{"formula": "Ti4WCo3", "sg": "P4/mmm", "case": "Hf substituting for Ti (next to 4 Co, 6 Ti and 4 W), 1 in 16", "xc": "PET-OMat-S (machine-learned potential)", "substitution energy E_sub [eV]": 0.34}
{"formula": "Al₂CO", "sg": "I-42d, no. 122", "case": "N_O, 1 of 8 replaced", "xc": "r2SCAN meta-GGA", "substitution energy E_sub [eV]": 4.00}
{"formula": "InNiSn", "sg": "F-43m, no. 216", "case": "Cu_Ni, 1 of 8 replaced", "xc": "GGA-PBEsol", "substitution energy E_sub [eV]": 0.57}
{"formula": "CdZn₃Te₄", "sg": "P1, no. 1", "case": "Hg_Cd, 1 of 4 replaced", "xc": "GGA-PBEsol", "substitution energy E_sub [eV]": 0.48}
{"formula": "WZn6", "sg": "Fm-3m", "case": "Mg substituting for Zn, 1 in 24", "xc": "PET-MAD-S 1.6 (machine-learned potential)", "substitution energy E_sub [eV]": 0.25}
{"formula": "PtSTe", "sg": "Pm, no. 6", "case": "Se_S (site 3 of 4), 1 of 16 replaced", "xc": "HSE06+D3(BJ)", "remark": "doubtful: it relaxed to a cell whose proportions differ from the given one's by over 8%", "substitution energy E_sub [eV]": -0.03}
{"formula": "ZnMn₃O₇", "sg": "R-3, no. 148", "case": "Ag_Zn, 1 of 4 replaced", "xc": "r2SCAN meta-GGA", "remark": "not the ground state", "substitution energy E_sub [eV]": 3.97}
{"formula": "TaMnCoGa", "sg": "F-43m, no. 216", "case": "Fe_Co, 1 of 8 replaced", "xc": "r2SCAN meta-GGA", "substitution energy E_sub [eV]": 0.48}
{"formula": "Ga₂S₂Te", "sg": "I4₁md, no. 109", "case": "Br_Te, 1 of 6 replaced", "xc": "PET-OMat-S (machine-learned potential)", "substitution energy E_sub [eV]": 0.01}
{"formula": "PdSbF₆", "sg": "Fm-3m, no. 225", "case": "Bi_Sb, 1 of 4 replaced", "xc": "GGA-PBEsol", "substitution energy E_sub [eV]": -0.31}
{"formula": "B₇P₂As₃Sb₂", "sg": "R3m, no. 160", "case": "C_B (next to 1 As and 3 P), 1 of 28 replaced", "xc": "r2SCAN meta-GGA", "substitution energy E_sub [eV]": 3.03}
{"formula": "Fe₁₂PtPd₃", "sg": "Im-3m, no. 229", "case": "Cu_Pd, 1 of 6 replaced", "xc": "r2SCAN meta-GGA", "remark": "doubtful: it includes the strain energy of another functional's geometry", "substitution energy E_sub [eV]": 0.48}
{"formula": "PdNi7Ge4", "sg": "Pm", "case": "Ir substituting for Ni (site 2 of 7), 1 in 14", "xc": "vdW-DF", "remark": "doubtful: it includes the strain energy of another functional's geometry", "substitution energy E_sub [eV]": 0.15}
{"formula": "Zr₄S₅SeTe₂", "sg": "Pm, no. 6", "case": "Br_S (site 5 of 5), 1 of 15 replaced", "xc": "DFT-LDA", "remark": "doubtful: it includes the strain energy of another functional's geometry", "substitution energy E_sub [eV]": -0.18}
{"formula": "Cu2O", "sg": "Pn-3m", "case": "Ga substituting for Cu, 1 in 16", "xc": "r2SCAN meta-GGA", "substitution energy E_sub [eV]": 0.17}
{"formula": "V₂W₃N₅", "sg": "P-6m2, no. 187", "case": "Sn_V, 1 of 8 replaced", "xc": "PET-MAD-S 1.6 (machine-learned potential)", "substitution energy E_sub [eV]": 5.84}
{"formula": "TiNi₄Cu₃", "sg": "Fmmm, no. 69", "case": "vanadium on the Ti site, 1 of 4 replaced", "xc": "r²SCAN+SOC", "substitution energy E_sub [eV]": 0.84}
{"formula": "Cd₂Zn₄S₃Se₃", "sg": "Pm, no. 6", "case": "I_Se (site 2 of 3), 1 of 6 replaced", "xc": "AM05", "remark": "doubtful: it includes the strain energy of another functional's geometry", "substitution energy E_sub [eV]": 1.72}
{"formula": "InGa₂AlP₄", "sg": "P3m1, no. 156", "case": "Sn_In, 1 of 4 replaced", "xc": "HSE06 hybrid DFT", "substitution energy E_sub [eV]": 1.54}
{"formula": "L12 PdCu₃", "case": "Sb_Pd, 1 of 8 replaced", "xc": "AM05", "remark": "doubtful: it includes the strain energy of another functional's geometry", "substitution energy E_sub [eV]": 0.31}
{"formula": "RaB₂SnO₆", "sg": "R-3, no. 148", "case": "Pb_Sn, 1 of 7 replaced", "xc": "r²SCAN+rVV10+SOC", "remark": "doubtful: it includes the strain energy of another functional's geometry", "substitution energy E_sub [eV]": 3.24}
{"formula": "CaYAu₂Ga₄", "sg": "Amm2, no. 38", "case": "Zr_Ca, 1 of 4 replaced", "xc": "HSE06 hybrid DFT", "substitution energy E_sub [eV]": 0.56}
{"formula": "CaZrTi₂O₇", "sg": "C2, no. 5", "case": "P_O (site 3 of 4), 1 of 21 replaced", "xc": "r2SCAN meta-GGA", "substitution energy E_sub [eV]": 6.12}
{"formula": "HfVF₆", "sg": "Fm-3m, no. 225", "case": "Nb_V, 1 of 4 replaced", "xc": "SOGGA", "remark": "doubtful: it includes the strain energy of another functional's geometry", "substitution energy E_sub [eV]": 2.14}
{"formula": "TlMo₂O₂Cl₇", "sg": "P-1, no. 2", "case": "Sb_Mo (5-fold site), 1 of 8 replaced", "xc": "GGA-PBEsol", "substitution energy E_sub [eV]": 3.39}
{"formula": "AcZnPO", "sg": "P4/nmm", "case": "S substituting for P, 1 in 8", "xc": "r2SCAN meta-GGA", "remark": "doubtful", "substitution energy E_sub [eV]": -0.38}
{"formula": "HgZnSe₂", "sg": "I-42d, no. 122", "case": "Ga_Zn, 1 of 8 replaced", "xc": "DFT-LDA", "remark": "doubtful: it includes the strain energy of another functional's geometry", "substitution energy E_sub [eV]": 0.72}
{"formula": "RuAl2", "sg": "I4/mmm", "case": "Ag substituting for Ru, 1 in 16", "xc": "r²SCAN+D3(BJ)", "substitution energy E_sub [eV]": 2.86}
{"formula": "AlB2-type NbB₂", "sg": "P6/mmm, no. 191", "case": "Ni_Nb, 1 of 8 replaced", "xc": "HSE06 hybrid DFT", "remark": "doubtful: it includes the strain energy of another functional's geometry", "substitution energy E_sub [eV]": 2.41}
{"formula": "In₄GaP₂As₃", "sg": "P1, no. 1", "case": "Ge_P (next to 1 Ga and 3 In), 1 of 6 replaced", "xc": "HSE06 hybrid DFT", "remark": "doubtful: it includes the strain energy of another functional's geometry", "substitution energy E_sub [eV]": 1.76}
{"formula": "InGaAlN₃", "sg": "Cc, no. 9", "case": "Zn_In, 1 of 6 replaced", "xc": "r²SCAN+D4", "substitution energy E_sub [eV]": 1.74}
{"formula": "Cs₄AgI₃", "sg": "Cmmm, no. 65", "case": "Se_I (site 2 of 2), 1 of 12 replaced", "xc": "HSE06 hybrid DFT", "remark": "doubtful: it includes the strain energy of another functional's geometry", "substitution energy E_sub [eV]": 2.40}